DFT results

- amorphous SiO2 with 4.1 OH per nm², etch step (*O)2SiCl2 + HCl(g) + H2O(g) → (*O)SiCl3 + *OH + H2O(g) (HCl breaking the Si-O back bond, with H2O as the proton's relay; once the site has reacted with 1 HCl), at the Si that starts bonded to O at 1.60, O at 1.61, Cl at 2.02 and Cl at 2.04 Å, whose 1.61 Å bond breaks, 1.45 nm² cell: RPBE//r2SCAN+rVV10 (remark: not checked against measurements; one patch of a glass that a learned potential made; one site of one small amorphous model; the surface is metastable, as it has a lower form) co-adsorption energy of both molecules before reaction (negative if bound) -0.38 eV, reaction energy (from the separated reactants to the separated products) -0.04 eV, reaction energy (from the separated reactants to the adsorbed products, before desorption) -0.22 eV, desorption energy of the gaseous product 0.18 eV
- Si(100)-(2×1) slab fully H-capped at the dimers, one H per dimer atom, etch step (*Si)2(*SiH)SiH + HF(g) + H2O(g) → (*Si)2SiHF + *SiH2 + H2O(g) (HF breaking the Si-Si dimer bond, with H2O as the proton's relay), 1.18 nm² cell: HSE06-D3(BJ)//r2SCAN+rVV10 (remark: not checked against measurements) co-adsorption energy of both molecules before reaction (negative if bound) -0.63 eV, reaction energy (from the separated reactants to the separated products) -1.08 eV, reaction energy (from the separated reactants to the adsorbed products, before desorption) -1.30 eV, desorption energy of the gaseous product 0.21 eV